DFT results

Y4Ge2N [No. 139], (0 0 1)-oriented surface, 22.6 Å film
functional: r2SCAN+rVV10
electron work function: 2.76 eV

Na [Im-3m], (111) surface, 14.5 Å film
functional: DFT (r2SCAN)
remark: doubtful: the k-mesh, or the interpolation on it, may be too coarse
electron work function: 2.64 eV
measured: Na (bcc, Im-3m): work function 2.75 eV

Co4Zn [No. 87], (1 1 0)-oriented surface, 11.8 Å film
functional: DFT (PBEsol)
electron work function: 4.44 eV

Ba2Sr2Zn, (001) film, about 13 Å thick (on the ordered crystal's own axes), with Ca for the outermost Sr
functional: HSE12s
electron work function: 2.76 eV

NbW2Mo2S10 [No. 8], two-dimensional crystal, 1 layer
functional: DFT (r2SCAN)
electron work function: 5.98 eV

VCoGe [No. 62], (1 0 0)-oriented surface, 14.9 Å film
functional: r2SCAN+rVV10
electron work function: 4.07 eV

Ge2Si3C5, P at the Si position (site 2 of 3) in a sheet, 1 in 12
functional: DFT (r2SCAN)
remark: doubtful
electron work function: 4.45 eV

Y6RuRh5 [No. 65], (0 1 0)-oriented surface, 14.3 Å film
functional: SOGGA
electron work function: 3.56 eV

Hf2Nb2C3 [No. 12], (0 0 1)-oriented surface, 16.0 Å film
functional: rev-vdW-DF2
electron work function: 3.76 eV

TiRu2Si, (110) slab, about 15 Å thick
functional: vdW-DF3-opt2
electron work function: 4.62 eV

PtSe2, Cl at the Se position in a sheet, 12.5% Cl
functional: DFT (PBEsol)
electron work function: 4.68 eV

ScHfRuCo [No. 99], (1 1 0)-oriented surface, 4.5 Å film
functional: hybrid DFT (HSE06)
remark: doubtful
electron work function: 3.85 eV

RuRh4Al5 [No. 123], (1 0 1)-oriented surface, 5.8 Å film
functional: hybrid DFT (HSE06)
electron work function: 3.83 eV

WIr3Co2, (110) slab, about 8 Å thick (on the ordered crystal's own axes), with Cu for the outermost Co
functional: DFT (PBEsol)
electron work function: 4.93 eV

Ti3Ru3Ni2Al2 [No. 38], (0 1 0)-oriented surface, 4.1 Å film
functional: DFT (PBEsol)
electron work function: 4.42 eV

La2RuPd [Fm-3m], (110) surface, 10.1 Å film
functional: hybrid DFT (HSE06)
electron work function: 2.84 eV

TiNi3Al4 [No. 139], (1 0 0)-oriented surface, 9.7 Å film
functional: HSEsol
electron work function: 4.51 eV

VMo [Pmmn], (010) surface, 13.0 Å film
functional: DFT (PBEsol)
electron work function: 4.73 eV

CrRu3 [No. 44], (1 0 0)-oriented surface, 8.0 Å film
functional: r2SCAN+rVV10
remark: doubtful: a missing or small moment may come from starting with too little spin, or none
electron work function: 4.37 eV

LaPdAuGe2, (100) slab, about 9 Å thick (on the ordered crystal's own axes), with Cu for the outermost Au
functional: DFT (PBEsol)
electron work function: 4.00 eV

YPtAg2 [No. 139], (1 0 0)-oriented surface, 8.0 Å film
functional: N12
electron work function: 3.52 eV

YAu2 [No. 139], (0 0 1)-oriented surface, 17.9 Å film
functional: DFT (LDA)
electron work function: 5.01 eV

Mg2FeGa3 [Cmcm], (010) surface, 8.5 Å film
functional: DFT (PBEsol)
electron work function: 3.89 eV

Mg4In5Ga [No. 2], (0 0 1)-oriented surface, 13.5 Å film
functional: DFT (LDA)
electron work function: 4.04 eV

fluorite-type PtSn2, (1 1 0)-oriented surface, 6.8 Å film
functional: r2SCAN+SOC
electron work function: 4.51 eV

ZrNiGe [No. 186], (11-20)-oriented surface, 6.1 Å film
functional: DFT (PBEsol)
electron work function: 4.41 eV

BaWFeP2 [I-4m2], (100) surface, 5.8 Å film
functional: vdW-DF2
electron work function: 3.89 eV

Y3NiCu2Al3 [No. 189], (10-10)-oriented surface, 18.0 Å film
functional: hybrid DFT (HSE06)
electron work function: 2.92 eV

Mn4Al3, (001) slab, about 10 Å thick ({100} on the underlying cubic axes), with Cd for the outermost Al
functional: DFT (PBEsol)
electron work function: 4.02 eV

RhZnSb [No. 216], (1 1 0)-oriented surface, 17.1 Å film
functional: DFT (r2SCAN)
electron work function: 4.63 eV

Ti3MoGa2 [No. 123], (1 1 0)-oriented surface, 9.0 Å film
functional: DFT (r2SCAN)
electron work function: 4.55 eV

USbTe [No. 129], (1 0 0)-oriented surface, 8.5 Å film
functional: DFT (PBEsol)
electron work function: 4.06 eV